rev-vdW-DF2 predicts that the reaction MoO* → Mo* + O* on Mo(321) (remark: this method missed its lab check) has an activation energy (Ea) relative to the adsorbed reactant state of 0.59 eV.
RPBE//rev-vdW-DF2 gives the reaction Ru(C6H6)(chd)* → Ru(chd)* + C6H6* on Ru(0001) (chd: 1,3-cyclohexadiene) (remark: the path may rise further; only an estimate, as no saddle converged; the reactant is unbound in this method, so this means little) an activation energy (Ea) relative to the adsorbed reactant state of 1.27 eV.